Calculated properties

Calculations on orthorhombic Ni<sub>2</sub>AuSn (space group #40) (P = 4 GPa) with HSE yield a N(E) within ~0.2 eV of E<sub>F</sub> of 0.408 states/eV per atom.
Calculations on tetragonal CeNi<sub>2</sub>P<sub>2</sub> (space group #139) (under biaxial strain of -0.8% in the (100) plane) with r²SCAN (remark: doubtful: the average over energy may be far from the value at the Fermi level itself, and can even change the other way) yield a N(E) within ~0.2 eV of E<sub>F</sub> of 0.848 states/eV per atom.
With HSE, we obtain for N-Nb2O5 (space group C2/m) (+1.5% biaxial strain in the (100) plane) a m<sub>e</sub>* of 0.66 mₑ. Experiment gives unstrained Nb2O5 (phase not stated) an electron mass of 3 m_e (density-of-states).
Calculations on tetragonal Cs<sub>2</sub>AgSiBr<sub>5</sub>Cl (space group #107) with GGA-PBEsol yield an elastic stiffness c33 of 44.33 GPa, an elastic stiffness c44 of 12.62 GPa, a Voigt-Reuss-Hill Poisson ratio ν<sub>VRH</sub> of 0.305, a longitudinal acoustic velocity (polycrystalline average) of 3.183 km/s, a shear sound speed (polycrystalline) of 1.685 km/s and a Debye temperature derived from elastic moduli of 181.8 K.
Calculations on trigonal Ni<sub>9</sub>AuSn<sub>2</sub> (space group #164) with MACE-MPA-0 (machine-learned potential) (remark: without LO-TO splitting) yield a highest Γ-point phonon frequency of 212 cm^-1.
With LDA, we obtain for monoclinic C<sub>12</sub>H<sub>6</sub>N<sub>2</sub>O<sub>2</sub>S<sub>2</sub> (space group #14) (P = 2 GPa) a theoretical VBM–CBM gap of 0.89 eV.
Calculations on orthorhombic Nb<sub>3</sub>W<sub>3</sub>Mo<sub>2</sub> (space group #35) (+1% uniaxial deformation along [100]) with r²SCAN yield a cell length a of 3.231 angstrom, a cell parameter along the b axis of 4.521 angstrom, a c-axis lattice parameter of 18.16 angstrom, a calculated density of 12.79 g/cm3, an average nearest-neighbor distance ⟨d<sub>NN</sub>⟩ of 2.753 angstrom and a minimum distance from Nb to its nearest neighbors of 2.779 angstrom.
With r²SCAN, we obtain for cubic UNi<sub>4</sub>Al (space group #216) a cell length a of 6.816 angstrom, a calculated density of 10.48 g/cm3, an average nearest-neighbor distance ⟨d<sub>NN</sub>⟩ of 2.531 angstrom, a minimum distance from Al to its nearest neighbors of 2.823 angstrom and a distance from Al to its farthest first-shell neighbor of 2.951 angstrom. Measurements on it find a = 6.81 Å (UNi5 type (AuBe5 type), cubic, X-ray diffraction).